Calculated properties

| crystal | space group | system | functional | result |
|---|---|---|---|---|
| NbW3S4Te4 | Pm | - | PBEsol+DMFT | largest lasting moment of a d shell in the paramagnet 0.142 μB; largest instantaneous moment of a d shell 1.712 μB; mass enhancement of the quasiparticles 1.048 |
| TiFeIrZn | F-43m | tetrahedral spin order | HSE06 hybrid DFT | net magnetic moment 0.00 μB per atom |